Calculated properties

## dicalcium silicate (Ca2SiO4) (P21/c)
RPBE results
remark: doubtful: it includes the strain energy of another functional's geometry
formation energy per atom: -2.9 eV atom⁻¹
observed: formation enthalpy -2255 kJ/mol (β (larnite), 298.15 K)

## WMo3O12 (tungsten molybdenum oxide) (Pm), +1% [100] uniaxial strain
rVV10 results
elastic strain energy: 0.596 meV/atom
σ (uniaxial, tension positive): 1.431 GPa

## CoPt2NiSi2 (cobalt platinum nickel silicide) (R-3m)
DFT-PBE results
density of states within about 0.2 eV of the Fermi energy: 0.683 states/eV per atom
DOS spin polarization near E_F: -51.99 %
highest spin moment of any atom: 1.573 Bohr magnetons

## LuAlHfO5 (lutetium aluminum hafnium oxide) (Amm2), pressure: 2 GPa
mBJ results
theoretical band gap: 5.3 eV